First-principles data

Hg_Ga (site 1 of 4) in In3Ga4AlSe8 (#156) (25% Hg) was studied in LDA (remark: doubtful), where its total spin magnetic moment of the cell equals 0.145 μB and its maximum atom-resolved spin moment equals 0.062 μB.
As_i⁰ in Al4AsP3 (#215) (32-atom cell) was studied in GGA-PBEsol (remark: doubtful: the moment doesn't fit the electron count, so bands are partly filled on this k-mesh), where its total spin magnetic moment of the cell equals 0.849 μB and its maximum atom-resolved spin moment equals 0.114 μB.
Within GGA-PBE, Ni_Rh in rhodium(III) sulfide (#167) (1 in 12) is found to have a total spin magnetic moment of the cell of 1.002 μB and a maximum atom-resolved spin moment of 0.514 μB.
Cu_Zn (site 2 of 6) in MgZn3O4 (#6) (1 in 12) was studied in GGA-PBE, where its total spin magnetic moment of the cell equals 1 μB and its maximum atom-resolved spin moment equals 0.726 μB.
Li_i⁰ in Ga5BAs6 (#156) (48-atom cell) was studied in PBE+D3(BJ) (remark: doubtful), where its total spin magnetic moment of the cell equals 0.991 μB.
Se_I (site 1 of 3) in CsGeBrI2 (#25) (25% Se) was studied in B3LYP (remark: doubtful), where its total spin magnetic moment of the cell equals 0.332 μB and its maximum atom-resolved spin moment equals 0.147 μB.
C substituting for N (site 1 of 2) in beta-Si3N4 (P63/m) (12.5% C) was studied in GGA-PBE (remark: doubtful), where its total spin magnetic moment of the cell equals 0.111 μB and its maximum atom-resolved spin moment equals 0.048 μB.
H_i⁰ in alpha-cristobalite silica (#92) (24-atom cell) was studied in LDA, where its total spin magnetic moment of the cell equals 1 μB and its maximum atom-resolved spin moment equals 0.762 μB.
Within GGA-PBE, P_O (next to 3 Mg and 3 Zn) in MgZnO2 (#166) (1 in 16) (remark: doubtful) is found to have a total spin magnetic moment of the cell of 0.374 μB and a maximum atom-resolved spin moment of 0.090 μB.
Ag_Cd in CdZnS2 (#156) (1 in 9) was studied in GGA-PBEsol (remark: doubtful), where its total spin magnetic moment of the cell equals 0.499 μB and its maximum atom-resolved spin moment equals 0.086 μB.
A neutral Mg vacancy in MgCr2O4 (Fd-3m) (28-atom cell) was studied in GGA-PBEsol (remark: not the ground state), where its total spin magnetic moment of the cell equals 22 μB and its maximum atom-resolved spin moment equals 2.675 μB.
Sb_Na⁰ in NaSbSeTe (#160) (28-atom cell) was studied in GGA-PBEsol (remark: doubtful), where its total spin magnetic moment of the cell equals 0.009 μB.
Bi_Se⁰ in NaBiSSe (#160) (28-atom cell) was studied in GGA-PBEsol, where its total spin magnetic moment of the cell equals 0.932 μB and its maximum atom-resolved spin moment equals 0.202 μB.
Within GGA-PBE, a neutral Ga vacancy (next to 1 Ga and 3 P) in Ga4P3As (R-3m) (32-atom cell) (remark: doubtful: the moment doesn't fit the electron count, so bands are partly filled on this k-mesh) is found to have a total spin magnetic moment of the cell of 0.692 μB and a maximum atom-resolved spin moment of 0.076 μB.
Within GGA-PBEsol, N_O (4-fold site) in SnSiO4 (#65) (12.5% N) is found to have a total spin magnetic moment of the cell of 1 μB and a maximum atom-resolved spin moment of 0.621 μB.
V_Cd⁰ in MgCd2O3 (#164) (24-atom cell) was studied in revPBE+D3(BJ), where its total spin magnetic moment of the cell equals 2 μB and its maximum atom-resolved spin moment equals 0.298 μB.
Sb_Mo (site 4 of 4) in MoSSe (#156) (8.33% Sb) was studied in rev-vdW-DF2 (remark: doubtful), where its total spin magnetic moment of the cell equals 0.222 μB and its maximum atom-resolved spin moment equals 0.081 μB.
Vanadium substituting for molybdenum in WMoSTe3 (#156) (1 in 4) was studied in GGA-PBEsol (remark: doubtful: the moment doesn't fit the electron count, so bands are partly filled on this k-mesh), where its total spin magnetic moment of the cell equals 0.563 μB and its maximum atom-resolved spin moment equals 0.126 μB.
Within r²SCAN, V_In⁰ in Sc2InAlO6 (#146) (40-atom cell) is found to have a total spin magnetic moment of the cell of 3 μB and a maximum atom-resolved spin moment of 0.569 μB.
V_B⁰ (site 3 of 3) in Al2B3N5 (#160) (40-atom cell) was studied in rSCAN (remark: doubtful), where its total spin magnetic moment of the cell equals 3 μB.
V_F⁰ in KRbAgAlF6 (#216) (40-atom cell) was studied in GGA-PBEsol, where its total spin magnetic moment of the cell equals 1 μB and its maximum atom-resolved spin moment equals 0.160 μB.
C_N (site 2 of 8) in GeSi2N4 (#6) (6.25% C) was studied in GGA-PBEsol, where its total spin magnetic moment of the cell equals 1 μB and its maximum atom-resolved spin moment equals 0.355 μB.
Within PBE+D3(BJ), a neutral W vacancy (next to 6 S) in W2S3Se (P3m1) (under +1% of biaxial strain in the (0001) plane, 24-atom cell) (remark: doubtful: the moment doesn't fit the electron count, so bands are partly filled on this k-mesh) is found to have a total spin magnetic moment of the cell of 0.687 μB and a maximum atom-resolved spin moment of 0.078 μB.
Within GGA-PBE, N_O (site 2 of 4) in lanthanum tantalate (#36) (1 in 16) is found to have a total spin magnetic moment of the cell of 1 μB and a maximum atom-resolved spin moment of 0.799 μB.